Simulation summary

Compound	System	Theory	Remark	Result
clean (10-10)-oriented InN surface	reaction NH3(g) → NH2* + H* (dissociative adsorption; NH2 goes to the In atom and H to the N atom) at two bonded surface atoms (bare In and bare N), A = 1.61 nm² per surface cell	transition-state theory on RPBE//r2SCAN+rVV10	r2SCAN+rVV10 missed its lab check on barriers	common logarithm of the rate constant in s⁻¹ for the adsorbed reactant to cross the barrier at 400 °C 8.5; common logarithm of the rate constant in s⁻¹ for the adsorbed reactant to cross the barrier at 550 °C 9.3; common logarithm of the rate constant in s⁻¹ for the adsorbed reactant to cross the barrier at 700 °C 10.0
α-cristobalite SiO2(101) with 4.9 single silanols per nm²	etch step (*O)3Si(OH) + HF(g) + H2O(g) → (*O)2SiF(OH) + *OH + H2O(g) (HF breaking the Si-O back bond, with H2O as the proton's relay), 1.63 nm² cell	transition-state theory on ωB97M-V//r2SCAN+rVV10	r2SCAN+rVV10 missed its lab check on barriers; the products lie above the transition state	lg(k/s⁻¹) at 25 °C, reactant already adsorbed -7.7; lg(k/s⁻¹) at 250 °C, reactant already adsorbed 0.4; lg(k/s⁻¹) at 600 °C, reactant already adsorbed 4.7